## rock-salt Al0.83Sc0.17N doped with 4.17 at.% In (cation basis), zero pressure, one Al38Sc8In2N48 SQS
DFT (LDA) results
remark: the same calculation in r2SCAN+rVV10 missed its lab check
total energy relative to the wurtzite structure: 151.5 meV per formula unit

## zinc blende Al0.67Sc0.33N with B on 16.7% of the cation sites, stress-free, one quasi-random Al24Sc16B8N48 cell
DFT-PBEsol results
remark: not checked against measurements
total energy relative to the wurtzite structure: 121.7 meV per formula unit